Formula & Symmetry & Method & Bulk modulus [GPa] \\
\hline
KAlC2O6 & R-3 & SevenNet-0 (machine-learned potential) & 58 \\
NbSnPt2Se8 & P2/m & rVV10 & 42 \\
TiOsIrIn & F-43m & PET-OMAD-S (machine-learned potential) & 226 \\
Cu3ZnAl2 & P4/mmm & DFT-PBEsol & 133 \\
V2Ru & P-3m1 & MACE-MPA-0 (machine-learned potential) & 246 \\
MgAgPdAu & Pmmm & PET-OMAD-S (machine-learned potential) & 121 \\
Y4HfRu & P4/mmm & PET-MAD-S 1.6 (machine-learned potential) & 52 \\
TaW3Ni2 & Fmm2 & DFT-PBEsol & 292 \\
La4SeS3Cl4 & Pm & DFT-PBEsol & 71 \\
SiSn & Pnnm & PET-OMAD-S (machine-learned potential) & 58 \\
TaCo2Al & P4/mmm & DFT (LDA) & 232 \\
ZnIn2S2Se2 & C2 & SevenNet-0 (machine-learned potential) & 29 \\
Hg4SeTe3 & Pm & Stillinger-Weber (force field) & 44 \\
ordered In2S2Te0.5Se0.5 & Imm2 & PET-OMAD-S (machine-learned potential) & 18 \\
TaAgPtZn & I-4m2 & PET-OMat-S (machine-learned potential) & 169 \\
InAlGaP3 & Cc & GFN1-xTB (tight binding) & 72 \\
Mg2CdHgZnTe5 & Cm & DFT-PBEsol & 40 \\
Ba2Cu2SSe2 & C2/m & PET-OMAD-S (machine-learned potential) & 49 \\
TiSi2Se6 & P-31m & MACE-MPA-0 (machine-learned potential) & 73 \\
Mg4Sb2O & I4/mmm & DFT-PBEsol & 67 \\
MoCo4Rh2Ga & P4/mmm & SevenNet-l3i5 (machine-learned potential) & 154 \\
KBa2AgBr6 & R3 & DFT-PBEsol & 19 \\
NiAu8 & I4/mmm & PET-OMat-S (machine-learned potential) & 139 \\
Ti3BC3 & P4/mmm & PET-OMAD-S (machine-learned potential) & 212 \\